Simulation summary

Q: What does DFT-HSE06 give for ULi2Cs2S4 (C2/m)?
A: The calculated E<sub>g</sub>^dir is 2.68 eV.

Task: estimate the DFT-HSE06 result for B<sub>2</sub>TeO<sub>5</sub> (C2/c, #15).
Answer: calculated E<sub>g</sub>^dir 5.06 eV, bandgap calculated with spin–orbit coupling (SOC) 4.96 eV and calculated smallest direct gap including spin–orbit coupling (SOC) 5.03 eV